Computed values

hybrid DFT (HSE06) run on Al₆PAsSb₄ [P1, #1], Pb_Al center (site 6 of 6), 1 out of 24 (remark: doubtful) finished: ΔE_sub = 1.85 eV
PET-OMat-S (machine-learned potential) run on Nb₂SrBa₃O₉ [P3̄m1, #164], Lu_Ba center (12-fold site), 1 out of 9 (remark: doubtful: the cell's symmetry or starting geometry may have kept it from a lower structure) finished: ΔE_sub = 0.39 eV
rVV10 run on Mo₂WTaSe₈ [Cm, #8], Bi_Mo center (site 1 of 2), 1 out of 4 finished: ΔE_sub = 4.26 eV
PET-MAD-S 1.6+D3(BJ) (machine-learned potential) run on AlIn₃As₂Sb₂ [P3m1, #156], Te_Sb center (site 2 of 2), 1 out of 8 finished: ΔE_sub = -0.46 eV